Computed values

wurtzite gallium nitride (P6_3mc, no. 186), iron in an interstitial position (Fe(i)), charge +3, spin 5/2, about C3v symmetry, nucleus: Ga with 4 N at 1.93 to 2.05 Å, 3.99 Å from the atom with the most spin, mean of 3 alike by r²SCAN on HSE06 geometries → quadrupole coupling eQVzz/h of ⁶⁹Ga 32.4 MHz, net spin on the atom (in its Voronoi cell) 0.018 electrons
monoclinic gallium oxide, oxygen-oxygen pair (O(i)–O(i)), charge -1, spin 1/2, about Ci symmetry, nucleus: Ga with 6 O at 1.93 to 2.13 Å, 2.6 Å from the atom with the most spin, mean of 2 alike by PBEsol on HSE06 geometries (remark: this charge is never the stable one) → quadrupole coupling eQVzz/h of ⁶⁹Ga 14.0 MHz, net spin on the atom (in its Voronoi cell) -0.001 electrons
IGZO (InGaZnO4) (P2/m, no. 10), lithium-nitrogen pair (Li(Zn)–N(O)), Ga and Zn ordered in rows, charge +3, spin 1/2, on the O site with 2 Ga and 2 Zn at a mean 1.99 Å, about C1 symmetry, nucleus: Ga with 5 O at 1.86 to 2.12 Å, 3.25 Å from the atom with the most spin by DFT-HSE06 → quadrupole coupling eQVzz/h of ⁶⁹Ga 41.8 MHz, field-gradient asymmetry η 0.40, net spin on the atom (in its Voronoi cell) 0.006 electrons, net s spin on the atom (in its PAW sphere) 0.002 electrons, net p spin on the atom (in its PAW sphere) 0.003 electrons, net d spin on the atom (in its PAW sphere) 0.001 electrons